Calculated properties

Task: estimate the r2SCAN ΔSCF on r2SCAN+rVV10 geometries result for a surface Mg atom (bonded to 5 O, and to N of the adsorbate; 0.1 Å above the adsorbate-free surface's top heavy atom) beside intact adsorbed NH3 on clean MgO(100) surface (adsorbate coverage of 0.71 per nm²) (remark: its calibration, in a metal, may not carry over).
Answer: Mg 2p3/2 core ionization energy (relative to the vacuum level of the surface with no adsorbate, calibrated using one experimental peak) 53.55 eV